Computed values

* Ti<sub>4</sub>N<sub>3</sub>S (P6<sub>3</sub>/mmc, hexagonal): r²SCAN states at the Fermi level per eV per atom of its element (Ti 3d) 0.68, states at the Fermi level per eV per atom of its element (N 2p) 0.070, states at the Fermi level per eV per atom of its element (S 3p) 0.089
* NiFeF<sub>4</sub> (nickel iron fluoride) (Pnc2, orthorhombic): r²SCAN+U electrons per atom (filled shells, Ni 3d) 8.1, band centre from the valence band top (filled shells, Ni 3d) -3.81 eV, electrons per atom (filled shells, Fe 3d) 6.1, band centre from the valence band top (filled shells, Fe 3d) -3.30 eV, electrons per atom (filled shells, F 2p) 5.7, band centre from the valence band top (filled shells, F 2p) -5.42 eV
* Mg<sub>8</sub>Cu intermetallic (I4/mmm, tetragonal): r²SCAN interband ε2 (0.5 eV) 54, interband ε2 (0.75 eV) 77, interband ε2 (1 eV) 80, interband ε2 (1.25 eV) 56, interband ε2 (1.5 eV) 31, interband ε2 (2 eV) 11
* WPt6Cu (P4/mmm): r²SCAN states at the Fermi level per eV per atom of its element (W 5d) 0.57, states at the Fermi level per eV per atom of its element (Pt 5d) 0.57, states at the Fermi level per eV per atom of its element (Cu 3d) 0.23